Q: What does r²SCAN give for Fe2TiSi (P4/mmm)?
A: The ρ_calc is 6.90 g/cc, the energy above the lowest-energy combination of other phases is 114 meV atom⁻¹, the cohesive energy of the solid is 5.08 eV/atom and the total DOS at the Fermi energy is 0.06 per eV per atom.

Q: What does PBEsol give for alpha-NaAlO2?
A: The atomic volume is 9.5 A^3/atom.

Task: estimate the r2SCAN+rVV10 result for AgScSe2 (R-3m) (no spin).
Answer: atomic volume 25.9 A^3/atom

Q: What does diffusion Monte Carlo on cohesion (with LDA's fixed nodes) give for SrSnN2 (I-42d)?
A: The DMC cohesive energy is 4.17 eV/atom.

Q: What does PBE give for Nb2Ir2InSb (I-42d)?
A: The ρ_calc is 11.06 g/cc, the energy above the lowest-energy combination of other phases is -44 meV atom⁻¹ and the cohesive energy of the solid is 6.05 eV/atom.

Task: estimate the r²SCAN result for La2VReO6 (P21/c).
Answer: E_form -2.88 eV/atom

Task: estimate the r²SCAN result for marcasite-type MnSb2 (Pnnm).
Answer: atomic volume 24.3 A^3/atom

Q: What does r²SCAN give for Gd3Ru2Ge3 (Cmcm) (remark: the magnetic order is undecided)?
A: The net spin moment is 2.68 μ_B/atom.

Q: What does PBE give for MgSn2F6 (Fdd2)?
A: The atomic volume is 22.8 A^3/atom.

Q: What does PBE give for ThCo4P3 (P4/mmm) (remark: metallic, and in good metals electrons carry most of the heat)?
A: The average sound velocity v_m is 3.11 km s⁻¹, the highest acoustic velocity v_max over all propagation directions is 6.14 km s⁻¹, the min. single-crystal sound speed (all directions) is 2.49 km s⁻¹, the longitudinal acoustic impedance of the polycrystalline aggregate is 46.3 MRayl and the κ_min (Cahill, 300 K) is 0.95 W m-1 K-1.

Task: estimate the r²SCAN result for YHf2NbO8 (Cm).
Answer: E_form -3.59 eV/atom

Q: What does r²SCAN give for VFe2B2 (Pmm2)?
A: The E_form is -0.47 eV/atom.